First-principles data

compound; space group; system; expt.; method; remark; result
Co4PtNi4; I4/mmm; (110) surface, 21.2 Å film; -; r2SCAN+rVV10; -; maximum local spin moment 2.164 μ_B
trigonal PbMn2O6 (11-20); P-31m; slab thickness = 4.9 Å; -; DFT-PBEsol; not the ground state; maximum local spin moment 1.495 μ_B
orthorhombic UWB4; Cmmm; -; -; MS0; doubtful; maximum local spin moment 0.724 μ_B
cubic Ra2YOsO6; Fm-3m; -; -; r2SCAN+D3(BJ); not the ground state; maximum local spin moment 1.605 μ_B
triclinic Cu3Nb2O8 (010); P-1; slab thickness = 4.8 Å; -; DFT-PBEsol; not the ground state; maximum local spin moment 0.594 μ_B
orthorhombic MnTeMoO6; P2_12_12; -; -; HSE03; not the ground state; maximum local spin moment 4.394 μ_B
trigonal Sn2NiF6 (10-10); P-3; slab thickness = 15.2 Å; -; DFT-HSE06; -; maximum local spin moment 1.802 μ_B
RbCaVCl6; P312; -; -; Hartree-Fock; -; maximum local spin moment 1.936 μ_B
trigonal BaFeO6I (11-20); P312; slab thickness = 7.9 Å; -; r2SCAN+rVV10; not the ground state; maximum local spin moment 2.877 μ_B
SnCuCr4Se8; I-4m2; -; -; HISS; -; maximum local spin moment 3.160 μ_B
double perovskite Ca2FeOsO6; P21/c; (010) surface, 11.0 Å film; -; r2SCAN+rVV10; -; maximum local spin moment 3.949 μ_B
NaMnBi; P4/nmm; -; ordered moment 4.58 μB (PbFCl type, for Mn, extrapolated to 0 K); PBEsol+SOC; -; "maximum local spin moment 3.709 μ_B; maximum magnitude of the site-projected orbital moment 0.112 μ_B"